Within r2SCAN+rVV10, CsLaTeCl₂ (space group Cmcm, #63) is found to have a distance to the next valence band of 0.00 eV.
PtSnO₄ (space group I4₁md, #109) was studied in r²SCAN, where its distance to the next valence band equals 0.08 eV.
Within r²SCAN, RaSr₃F₈ (space group Pm-3m, #221) is found to have a distance to the next valence band of 0.23 eV.
Within r2SCAN+rVV10, Te (space group R-3m, #166) is found to have a distance to the next valence band of 0.41 eV.
BaZrTe₃ (space group Pnma, #62) was studied in r2SCAN+rVV10, where its distance to the next valence band equals 0.00 eV.
Within r2SCAN+rVV10, KSc(C₂O₄)₂·2H₂O (space group P6₂22, #180) is found to have a distance to the next valence band of 0.00 eV.
C₁₃H₉Cl₂N₅OS₂ (space group P-1, #2) was studied in r2SCAN+rVV10, where its distance to the next valence band equals 0.14 eV.
PbWO3(SeO3) (space group P-1) was studied in r²SCAN, where its distance to the next valence band equals 0.17 eV.
Within r2SCAN+rVV10, C5H5ClN4 (space group Cmce) is found to have a distance to the next valence band of 0.00 eV.
Within r²SCAN, KIn(CO3)2 (space group R-3) is found to have a distance to the next valence band of 0.02 eV.
Ca₃Al₂Si₃O₁₂ garnet was studied in r²SCAN, where its distance to the next valence band equals 0.00 eV.
BaCaBiH (space group P4/nmm, #129) was studied in r2SCAN+rVV10, where its distance to the next valence band equals 0.00 eV.
Within r2SCAN+rVV10, ordered Cs₀.₈K₀.₂Br (space group I4/mmm, #139) is found to have a distance to the next valence band of 0.00 eV.
Within r2SCAN+rVV10, BaAs₂Se₄ (space group Cc, #9) is found to have a distance to the next valence band of 0.23 eV.
Within r2SCAN+rVV10, BaAg₂SiTeSe₃ (space group P1, #1) is found to have a distance to the next valence band of 1.47 eV.
Within r²SCAN, TiTcCoGe (space group F-43m, #216) is found to have a distance to the next valence band of 0.00 eV.
SnP₂O₃Cl₈ (space group P-1, #2) was studied in r2SCAN+rVV10, where its distance to the next valence band equals 0.04 eV.
Within r²SCAN, BaTiSiO₅ (space group C2/c, #15) is found to have a distance to the next valence band of 0.07 eV.
SrY₄Si₃O₁₃ (space group P6₃, #173) was studied in r²SCAN, where its distance to the next valence band equals 0.32 eV.
Ag₃PaF₈ (space group I4/mmm, #139) was studied in r²SCAN, where its distance to the next valence band equals 0.00 eV.
Within r2SCAN+rVV10, Sr₈Bi₄H₂O (space group I4/mmm, #139) is found to have a distance to the next valence band of 0.00 eV.
Within r2SCAN+rVV10, Cs₂CdGeS₄ (space group Fddd, #70) is found to have a distance to the next valence band of 0.06 eV.
Within r2SCAN+rVV10, RbTl₂BiBr₆ (space group R3, #146) is found to have a distance to the next valence band of 0.07 eV.
ScAsO₃ (space group R3m, #160) was studied in r²SCAN, where its distance to the next valence band equals 0.52 eV.
Within r2SCAN+rVV10, Ag(C₂H₆N₂S)(CN) (space group P-1, #2) is found to have a distance to the next valence band of 0.18 eV.
Within r2SCAN+rVV10, Tl₂ThSnS₄ (space group P2/m, #10) is found to have a distance to the next valence band of 1.17 eV.
ZnB₃O₄(OH)₃ (space group P2₁/c, #14) was studied in r²SCAN, where its distance to the next valence band equals 0.00 eV.
C10H17NO5S (space group C2) was studied in r2SCAN+rVV10, where its distance to the next valence band equals 0.07 eV.
SrMgF4 (space group P21) was studied in r²SCAN, where its distance to the next valence band equals 0.00 eV.
Nd₃CuSnSe₇ (space group P6₃, #173) was studied in r2SCAN+rVV10, where its distance to the next valence band equals 0.00 eV.
K₁₀Be₄O₉ (space group P-1, #2) was studied in r²SCAN, where its distance to the next valence band equals 0.00 eV.
LiCdScF₆ (space group P-31c, #163) was studied in r²SCAN, where its distance to the next valence band equals 0.00 eV.